r2SCAN predicts that cubic Rb4SiCl3 (I-43m) has a bulk modulus of 14 GPa. r2SCAN predicts that cubic Co3Cr3C (Fd-3m) (remark: the magnetic order is undecided) has a largest atomic moment of 2.14 μB, a magnetisation of 0.74 T, a size of the spin polarisation at Fermi level of 41 % and a lead of parallel spins over the best other order of -47.9 meV per magnetic atom. r²SCAN+U predicts that Fe8Ti3O16 (P2/m) has a formation energy of -2.06 eV/atom. r2SCAN predicts that monoclinic Co2MnY2Si5 (C2/c) has a volume of 14.9 Å³/atom. r2SCAN predicts that Au2P2S6 (R-3m) has a volume of 65.5 Å³/atom. r²SCAN+rVV10 gives trigonal HfLaSbO6 (P312) a volume of 14.3 Å³/atom. r2SCAN predicts that the (22-1) surface of SbO(AsO4) (C2/c) has a surface energy of 1.03 J/m2. r²SCAN+rVV10 gives Sc3InSe6 (Pna21) a density of 4.76 g/cm³, an energy above competing phases of 66 meV/atom and a cohesive energy of 4.74 eV/atom.